First-principles data

PBEsol on r²SCAN+rVV10 geometries predicts that a vacuum-separated Hf0.5Zr0.5O2 (100) slab containing 6 cation planes and constructed from the antipolar orthorhombic structure (space group Pbca) (10.0 × 5.2 × 5.1 Å cell setting, Hf/Zr ordered in alternate layers, 2 O removed per 27 Å² of each surface and 2 F added per atom removed) (remark: not checked against measurements; the bare film is only metastable) has an E_sub per substitution of 2 F for one O on the pristine slab, using HF and producing H2O (negative when energetically favoured) of -2.274 eV.